Calculated properties

compound & functional & total-energy difference E − E_P3121 [meV atom⁻¹] \\
\hline
low quartz (SiO$_2$) & non-SCC DFTB (tight binding) & 0.00 \\